Al impurity at the bcc-Mo Σ13(431)[-111] STGB (substitutional at a Mo site 2.3 Å from the GB plane, one solute per 1.01 nm²) was studied in r2SCAN (remark: this method missed its lab check), where its segregation energy relative to a substitutional site in bulk Mo (negative = favorable segregation) equals 0.06 eV.